{"formula": "(100)-oriented As₆Mg₄Rh₇ surface", "sg": "Im-3m", "xc": "DFT (r2SCAN)", "γ_surf [J/m2]": 1.42}
{"formula": "AuSe2", "sg": "P21/m", "xc": "HSE06+D3", "four-phonon scattering rate normalized to the total rate for heat-carrying phonons at 300 K (BTE at the HSE06 level) [%]": 15.4, "HSE06 BTE mean free path Λ50 at 50% thermal conductivity accumulation at 300 K [nm]": 30.3, "HSE06 isotope effect P = κ_pure/κ_nat − 1 on the lattice thermal conductivity at 300 K [%]": 1.4}